Calculated properties

otherwise H-covered Si(110), reaction AsH3(g) → AsH2* + H* (dissociative adsorption) at two bonded surface atoms (bare Ge and bare Ge), 1.25 nm² cell by HSE06-D3(BJ)//r²SCAN+rVV10 with a ωB97M-V cluster correction (remark: r2SCAN+rVV10 missed its lab check on barriers) -> activation barrier (from the adsorbed state) 0.93 eV, transition-state energy (relative to the separated reactants) 0.17 eV, reverse barrier 2.17 eV
gaseous NHCl2, name: dichloroamine by ωB97X-D3(BJ) -> zero-point energy 0.474 eV
bare Au(111), ordered monolayer of the thiol C8H18S (R-SH → RS* + ½ H2, R = octyl), 4.58 molecules per nm², 1 per cell by BEEF-vdW on rev-vdW-DF2 geometries (remark: not checked against measurements; without the herringbone reconstruction) -> work function of the uncoated surface 5.34 eV
carbon-doped oxide (SiCOH) with one CH3 per Si (amorphous Si22C22O33H66 model), one H2 molecule, min.-energy site, 1 cell, d(center–nearest atom) = 2.46 Å in pristine glass, min. contact d(H···H) = 2.63 Å by PBE0-D3(BJ) on r²SCAN+rVV10 geometries (remark: not checked against measurements; the glass is a bond-switching model) -> solution energy (from the free gas, negative if bound) -0.12 eV